Calculations on HfZrSe4 (C2/m) with r2SCAN meta-GGA yield a calculated band gap of 0.68 eV. Calculations on As2Se3 (P-3m1) with HSE03 yield a calculated band gap of 0.80 eV. When As2Se3 (amorphous) is measured, the optical gap is 1.7 eV (optical absorption edge).